- LaOS(201)/AgCl(110) junction: r2SCAN+rVV10 work of interfacial separation 1.13 J m⁻², minimum interfacial distance 2.13 angstrom, interface dipole -0.684 eV
- Ta(110)/trigonal SiO2(01-11) junction, coincidence cell 4: r2SCAN+rVV10 (remark: this method failed a lab check: work of separation) work of interfacial separation 2.09 J m⁻²
- K(110) on a CaF2(111) (fluorite type) substrate: r2SCAN+rVV10 (remark: this method failed a lab check: a work of adhesion's change between two substrates) work of separation (WoS) 0.160 J m⁻², adhesion work (no more than twice the surface energy of the metal) 0.162 J m⁻², contact angle 77.2 °
- IrGe(101)/Ru(10-10) junction: r2SCAN+rVV10 work of interfacial separation 4.14 J m⁻², minimum interfacial distance 2.41 angstrom, contact potential difference 0.219 eV
- CsAu(110)/Mg2Sn(111) junction: r2SCAN+rVV10 work of interfacial separation 0.662 J m⁻², minimum interfacial distance 2.64 angstrom, interface dipole -1.14 eV
- PbS(100)/RuSb2(101) junction: r2SCAN+rVV10 work of interfacial separation 0.864 J m⁻², minimum interfacial distance 2.46 angstrom, interface dipole -0.791 eV
- Hf(0001)/Cu2CdGeSe4(001) junction: r2SCAN+rVV10 (remark: this method failed a lab check: work of separation) work of interfacial separation 2.81 J m⁻²
- InSe(0001) (P63/mmc)/SnF4(001) junction: r2SCAN+rVV10 work of interfacial separation 0.160 J m⁻², minimum interfacial distance 2.93 angstrom, interface dipole -1.22 eV
- TiAl(001)/FeSe2(101) junction: r2SCAN+rVV10 (remark: this method failed a lab check: work of separation) work of interfacial separation 3.33 J m⁻²
- Fm-3m CeO2(110) on Cmcm La3TaO7(001), fit 2: r2SCAN+rVV10 work of interfacial separation 2.47 J m⁻², minimum interfacial distance 2.08 angstrom, interface dipole -1.02 eV
- Ru(0001) on a ZrO2(001) (baddeleyite structure) substrate: r2SCAN+rVV10 (remark: this method failed a lab check: a work of adhesion's change between two substrates) work of separation (WoS) 1.67 J m⁻², adhesion work (no more than twice the surface energy of the metal) 1.67 J m⁻², contact angle 119 °
- Fm-3m K2O(111) on I4/m Ga2Te5(100): r2SCAN+rVV10 work of interfacial separation 0.322 J m⁻², minimum interfacial distance 3.39 angstrom, interface dipole -2.83 eV
- Pb(111) on Al-ended Ti2AlC(0001) (211 MAX structure): r2SCAN+rVV10 work of separation (WoS) 1.19 J m⁻², adhesion work (no more than twice the surface energy of the metal) 0.931 J m⁻², contact angle 0 °, interlayer distance at the interface 2.67 angstrom
- Sc3InN(110)/trigonal Si3N4(10-10) junction: r2SCAN+rVV10 (remark: this method failed a lab check: work of separation) work of interfacial separation 3.22 J m⁻²
- Cmc21 Bi2SiO5(110) on Fd-3m Si(100), fit 3: r2SCAN+rVV10 work of interfacial separation 1.52 J m⁻², minimum interfacial distance 1.66 angstrom, interface dipole -1.62 eV
- Hf3Te2(001)/cubic ZrO2(111) junction: r2SCAN+rVV10 (remark: this method failed a lab check: work of separation) work of interfacial separation 0.352 J m⁻²
- Ta(110) on a Ti-terminated Ti2AlC(0001) (211 MAX type) substrate: r2SCAN+rVV10 work of separation (WoS) 4.86 J m⁻², adhesion work (no more than twice the surface energy of the metal) 4.86 J m⁻², contact angle 45.7 °, interlayer distance at the interface 2.50 angstrom
- SrTiO3(110)/ZrOS(110) junction: r2SCAN+rVV10 work of interfacial separation 1.67 J m⁻², minimum interfacial distance 2.05 angstrom, interface dipole -1.74 eV
- Fm-3m Au(100) on Fm-3m Ba2MgWO6(100), fit 2: r2SCAN+rVV10 (remark: this method failed a lab check: work of separation) work of interfacial separation 0.929 J m⁻²
- Al(111)/InF3(0001) junction: r2SCAN+rVV10 (remark: this method failed a lab check: work of separation) work of interfacial separation 1.00 J m⁻²
- Ima2 Ca2Ga2O5(010) on P-43m Cu3VS4(110): r2SCAN+rVV10 work of interfacial separation 1.14 J m⁻², minimum interfacial distance 1.89 angstrom, interface dipole 0.270 eV
- rhombohedral MoS2(0001)/MgF2(101) junction: r2SCAN+rVV10 work of interfacial separation 0.290 J m⁻², minimum interfacial distance 2.99 angstrom, interface dipole -0.0952 eV
- HfS3(001)/TaON(100) junction: r2SCAN+rVV10 work of interfacial separation 0.301 J m⁻², minimum interfacial distance 2.97 angstrom, interface dipole -0.408 eV
- P63/mmc MoS2(0001) on Pbcm PbO(100): r2SCAN+rVV10 work of interfacial separation 0.353 J m⁻², minimum interfacial distance 3.61 angstrom, interface dipole 0.334 eV
- Mg(0001)/Tb(0001) junction: r2SCAN+rVV10 work of interfacial separation 1.84 J m⁻², minimum interfacial distance 3.18 angstrom, contact potential difference 0.531 eV
- Zn(0001) on a HfSiO4(101) (zircon type) substrate: r2SCAN+rVV10 (remark: this method failed a lab check: a work of adhesion's change between two substrates) work of separation (WoS) 0.880 J m⁻², adhesion work (no more than twice the surface energy of the metal) 0.875 J m⁻²
- ZrGe2(021)/Ti3B4(001) junction: r2SCAN+rVV10 work of interfacial separation 2.93 J m⁻², minimum interfacial distance 2.23 angstrom, contact potential difference 0.958 eV
- Pd2B(101)/ZrB12(110) junction: r2SCAN+rVV10 work of interfacial separation 3.20 J m⁻², minimum interfacial distance 1.76 angstrom, contact potential difference 0.918 eV
- Pd(100)/SnSe(010) (Cmcm) junction: r2SCAN+rVV10 (remark: this method failed a lab check: work of separation) work of interfacial separation 1.90 J m⁻²
- Si(110)/BaSnO3(100) junction, coincidence cell 2: r2SCAN+rVV10 work of interfacial separation 2.39 J m⁻², minimum interfacial distance 1.65 angstrom, interface dipole 1.35 eV
- F-43m CdS(110) on I-42d CdSnP2(110): r2SCAN+rVV10 work of interfacial separation 1.32 J m⁻², minimum interfacial distance 2.49 angstrom, interface dipole 0.115 eV
- Pnma YF3(101) on Fm-3m CdF2(111): r2SCAN+rVV10 work of interfacial separation 0.825 J m⁻², minimum interfacial distance 2.17 angstrom, interface dipole 0.368 eV